Simulation summary

Q: What does r2SCAN+U give for TiCu3Cs2F12 (space group #166)?
A: The bulk modulus is 40 GPa.

Q: What does r2SCAN give for Zr2FePt (space group Pmma)?
A: The bulk modulus is 136 GPa.